Simulation summary

Task: estimate the r2SCAN+rVV10 result for a 5-atom Zn cluster on monolayer h-BN (lowest flat-lying form).
Answer: shortest Zn-Zn distance within the cluster 2.67 Å, shortest distance to a surface B atom 3.42 Å, net Bader charge on the cluster 0.07 e, net Hirshfeld spin moment on the cluster 0.0 μB and adhesion energy against the free cluster frozen in this shape (positive if bound) 0.78 eV

Task: estimate the RPBE result for Zn4/Co(0001) (minimum-energy piled-up or vertical arrangement).
Answer: shortest Zn-Zn distance within the cluster 2.56 Å, shortest distance to a surface Co atom 2.46 Å, net Bader charge on the cluster 0.35 e, net Hirshfeld spin moment on the cluster 0.0 μB and adhesion energy against the free cluster frozen in this shape (positive if bound) 3.49 eV